When C substituting for O (next to 2 V) in HfV2O7 (Pa-3) (1 in 28) is calculated with DFT-HSE06, the substitution energy is 7.57 eV. We ran MACE-MPA-0 (machine-learned potential) on S at the P position in ZrIrP (Pnma) (1 out of 8) and found that its substitution energy is 1.11 eV. We ran DFT-r2SCAN on In substituting for Pd in ScPdNiSi3 (C2/m) (1 in 8) and found that its substitution energy is 1.64 eV. When Sc at the Ti position (site 1 of 3) in Ti5Sn2 (C2/m) (1 out of 20) is calculated with r²SCAN+D3(BJ), the substitution energy is 0.04 eV. We ran DFT-PBEsol on Fe at the Zn position in hexagonal ZnTe (P6_3mc) (1 out of 18) and found that its substitution energy is 1.72 eV. We ran SevenNet-l3i5+D3(BJ) (machine-learned potential) on Br at the S position in CuAu-ordered CuInS2 (1 out of 16) and found that its substitution energy is 0.63 eV. When Cr at the Ti position (site 1 of 2) in D024 TiPd3 (P6_3/mmc) (1 out of 12) is calculated with DFT-PBEsol, the substitution energy is 2.44 eV. When Br at the O position in reidite (ZrSiO4) (I4_1/a) (1 out of 16) is calculated with DFT-HSE06, the substitution energy is 7.89 eV. When Ir at the Pt position (10-fold site) in MoPt2Si3 (Pmc2_1) (1 out of 8) is calculated with DFT (LDA) (remark: doubtful: it includes the strain energy of another functional's geometry), the substitution energy is 0.01 eV. When Pb at the Nb position (site 2 of 2) in Ta2Nb3VN6 (P-6m2) (1 out of 12) is calculated with DFT-PBEsol, the substitution energy is 6.89 eV. When Pb at the Ta position in Ta2GaC MAX phase (1 out of 16) is calculated with DFT-r2SCAN, the substitution energy is 5.26 eV. We ran r²SCAN+D3(BJ) on Bi at the Se position in Te2Se (R3m) (1 out of 16) and found that its substitution energy is 0.71 eV. We ran SevenNet-0+D3(BJ) (machine-learned potential) on B at the Si position in CrSiTe3 (R-3) (1 out of 6) and found that its substitution energy is 0.56 eV. We ran r²SCAN+rVV10+SOC on Sb at the Bi position in Ti4MoBi (C2/m) (1 out of 6) (remark: doubtful: it includes the strain energy of another functional's geometry) and found that its substitution energy is -1.05 eV. We ran DFT-r2SCAN on Si at the B position in GaAlBN3 (P2_1) (1 out of 6) and found that its substitution energy is 2.36 eV. We ran DFT-HSE06 on Ge at the Bi position in Sc2SbBi (Pbcm) (1 out of 8) and found that its substitution energy is 0.59 eV.